With r²SCAN+rVV10//rev-vdW-DF2, we obtain for the reaction N2H4* → 2 NH2* on Mo(110) precovered with 1.1 PhEt per nm² (1.75 nm² cell, PhEt: ethylbenzene) (remark: the same calculation in rev-vdW-DF2 missed its lab check on clean surfaces' barriers) an energy barrier for the surface reaction from the adsorbed initial state of 0.41 eV and a reverse activation barrier from the separately adsorbed products of 3.31 eV. With RPBE//rev-vdW-DF2, we obtain for CH3C(C)CHC(CH3)CH2O(a) → CH3C(C)CHC(CH3)CHO(a) + H(a) on the Ru(0001) facet an energy barrier for the surface reaction from the adsorbed initial state of 0.68 eV.